First-principles data

PtNiMo5Ti [Pmm2]
functional: BEEF-vdW
calculated band gap: 0.00 eV

VIrCoGa [F-43m]
functional: DFT-HSE06
remark: doubtful
calculated band gap: 0.85 eV

Ti2Br3ClI2 [Pm], +3% shear strain between [001] and [010]
functional: HSE06+D3
calculated band gap: 1.59 eV

N-Nb2O5
functional: optPBE-vdW
calculated band gap: 1.93 eV
experimental value: Nb2O5 (phase not stated): band gap = 3.4 eV (approximate)

SrLa2TiO6 [R-3]
functional: RS-DDH
calculated band gap: 5.16 eV

trirutile TiLi2F6, pressure: 3 GPa
functional: SOGGA
calculated band gap: 4.56 eV

NaCdF3 [R3c], -1% uniaxial strain along [11-20]
functional: DFT (LDA)
calculated band gap: 3.18 eV

MgCN2 [R-3m], ε_[0001] = -3%, uniaxial
functional: evGW0@r²SCAN
calculated band gap: 6.55 eV

Zr5SSe9 [P3m1]
functional: HISS+SOC
calculated band gap: 1.13 eV

Co2AuSn4 [R-3m]
functional: DFT-PBEsol
calculated band gap: 0.00 eV

CoMg3O4 [Cmmm]
functional: DFT-PBEsol
calculated band gap: 0.00 eV

CuAg3Co3Rh [P-4m2], -1.5% (110) biaxial strain
functional: PBEsol+DMFT
calculated band gap: 0.00 eV

MoW2S4Te2 [P3m1]
functional: DFT (LDA)
calculated band gap: 0.18 eV

BiAuS [P1], constrained to the CuBiS lattice
functional: DFT-PBEsol
calculated band gap: 0.00 eV

Mo2Ni2Si3Ge [P4mm]
functional: N12-SX
calculated band gap: 0.00 eV

InNi2PdSb [P3m1], +3% biaxial strain in (0001), no Poisson relaxation
functional: HISS+SOC
calculated band gap: 0.00 eV